DFT-PBEsol gives ZnGaSnSb₃ in Imm2 a min. optical phonon freq. at Γ (imag. as negative) of 37.51 cm⁻¹. DFT (r2SCAN) predicts that aluminum monotelluride (AlTe) in Fm-3m has a cell volume per atom of 25 Å³/atom. optB88-vdW gives LaYNi₄Si₄ in Cmmm an electronic density of states near the Fermi level (within about 0.2 eV) of 0.696 states/eV per atom. vdW-DF-cx predicts that In2Al3As4Sb in I-4m2 has a calculated minimum direct band gap of 0.736 eV.